First-principles data

According to r²SCAN+D3(BJ), a neutral native nitrogen interstitial (Nᵢ) in YWN₃ (space group Pmc2₁, #26) (30-site supercell) has a net spin magnetisation per cell of 1 μ_B and a maximum local spin moment of 0.253 μ_B.

According to PBEsol+U, a zinc-on-bismuth substitution (ZnBi) in trirutile-type MgBi₂O₆ (1 in every 8 substituted) (remark: doubtful: the moment doesn't fit the electron count, so bands are partly filled on this k-mesh) has a net spin magnetisation per cell of 2.782 μ_B and a maximum local spin moment of 0.412 μ_B.

According to DFT (r2SCAN), the neutral indium vacancy (VIn) (next to 3 As and 1 P) in In₂Ga₂PAs₃ (space group Pm, #6) (32-site supercell) (remark: doubtful) has a net spin magnetisation per cell of 0.111 μ_B and a maximum local spin moment of 0.070 μ_B.

According to DFT (PBEsol), an arsenic-on-oxygen substitution (AsO) (site 1 of 4) in La₂TaNbO₈ (space group C2, #5) (1 in every 16 substituted) has a net spin magnetisation per cell of 1 μ_B and a maximum local spin moment of 0.331 μ_B.

At the rVV10 level, substitutional chlorine (ClC) (site 2 of 2) in graphite (carbon) (space group P6₃/mmc, #194) (2.78% Cl-doped) (remark: doubtful) shows a net spin magnetisation per cell of 0.493 μ_B and a maximum local spin moment of 0.066 μ_B.

According to DFT (r2SCAN), the neutral arsenic vacancy (VAs) (site 2 of 4) in ordered In₀.₂₅Al₀.₇₅As (space group P3m1, #156) (32-site supercell) (remark: doubtful: the moment doesn't fit the electron count, so bands are partly filled on this k-mesh) has a net spin magnetisation per cell of 0.890 μ_B and a maximum local spin moment of 0.060 μ_B.

According to DFT (r2SCAN), the neutral zinc vacancy (VZn) in Fr₄ZnP₂ (space group R3̄m, #166) (28-site supercell) has a net spin magnetisation per cell of 2 μ_B.

According to DFT (r2SCAN), As substituting for Al in RuAl2 (space group I4/mmm) (1 in 18) has a net spin magnetisation per cell of 2 μ_B and a maximum local spin moment of 0.246 μ_B.

At the optPBE-vdW level, a platinum-on-nickel substitution (PtNi) in ilmenite nickel titanate (1 in every 8 substituted) (remark: not the ground state) shows a net spin magnetisation per cell of 14 μ_B and a maximum local spin moment of 1.521 μ_B.

According to hybrid DFT (HSE06), a neutral O vacancy (3-fold site) in CuTi2O5 (space group C2/c) (32-atom cell) has a net spin magnetisation per cell of 0.000 μ_B and a maximum local spin moment of 0.757 μ_B.

At the DFT (PBEsol) level, a nitrogen-on-oxygen substitution (NO) (site 1 of 3) in SrAl₂O₄ (strontium aluminate) (space group Ama2, #40) (12.5% N-doped) shows a net spin magnetisation per cell of 1 μ_B and a maximum local spin moment of 0.569 μ_B.

According to DFT (LDA), the neutral phosphorus vacancy (VP) (next to 1 Al and 3 Ga) in Ga₂Al₂NP₃ (space group R3m, #160) (32-site supercell) (remark: doubtful) has a net spin magnetisation per cell of 0.001 μ_B and a maximum local spin moment of 0.000 μ_B.

According to rVV10, a tellurium-on-iodine substitution (TeI) (next to 1 Li and 2 Sc) in LiScI₄ (space group C2/m, #12) (1 in every 24 substituted) has a net spin magnetisation per cell of 1 μ_B and a maximum local spin moment of 0.423 μ_B.

At the TM level, a rhodium-on-lead substitution (RhPb) (6-fold site) in tetragonal red lead (1 in every 12 substituted) shows a net spin magnetisation per cell of 0.998 μ_B and a maximum local spin moment of 0.549 μ_B.

At the DFT (PBEsol) level, a zinc-on-copper substitution (ZnCu) (site 2 of 3) in Ag₃Cu₃P₂S₈ (space group P1, #1) (1 in every 6 substituted) shows a net spin magnetisation per cell of 0.937 μ_B and a maximum local spin moment of 0.181 μ_B.

According to DFT (PBEsol), the neutral rubidium vacancy (VRb) in RbCrI₃ (space group P1̄, #2) (30-site supercell) has a net spin magnetisation per cell of 23 μ_B and a maximum local spin moment of 3.620 μ_B.